DFT results

formula & space group & functional & heat of formation [eV per atom] & experimental value \\
\hline
pyrochlore Bi2Ir2O7 & - & r²SCAN & -1.12 & - \\
monoclinic Gd2O3 & C2/m & r²SCAN & -3.70 & formation enthalpy -1815.6 kJ/mol (monoclinic, 298 K) \\
La4Ge7 & C2221 & r²SCAN & -0.83 & - \\
Ni3Sn & Pmmn & r²SCAN & -0.12 & Ni3Sn (LT, P63/mmc): formation enthalpy -99.6 kJ/mol, or -0.258 eV/atom (298 K, nominal composition Ni0.74Sn0.26, tin solution calorimetry) \\